Computed values

| formula | case | method | remark | result |
|---|---|---|---|---|
| missing O atom near the interface of amorphous La2O3 with amorphous SiO2 | distance to interface 2 = 1.5 Å, in a-La2O3, La coordination number 4 | TASK | one site in one model; a nearby site is lower; a lower state of another sort isn't counted; not converged with the cell's size; a lower structure may be missing; the same calculation in HSE06 missed its lab check | (+2/+1) charge transition level above the VBM of amorphous La2O3 3.10 eV |
| missing O atom near the interface of amorphous La2O3 with amorphous HfO2 | distance from interface 1 into the amorphous HfO2: 0.5 Å | TASK | one site in one model; the same calculation in HSE06 missed its lab check | (+1/0) charge transition level above the VBM of amorphous La2O3 3.21 eV; (0/-1) charge transition level above the VBM of amorphous La2O3 3.58 eV |